V2HfSrO8 (space group C2/m, #12), (11-2) surface plane, terminated by O over O, from the bulk band edges | HSE06 | CBM depth below vacuum 4.08 eV
iridium pentafluoride (IrF5) (space group C2/c, #15), (510) surface plane, terminated by F over half a layer of F, half a layer of F, F, 2 Ir and 4 F | r2SCAN+rVV10 | azimuthally averaged tensile surface stress 0.0 N/m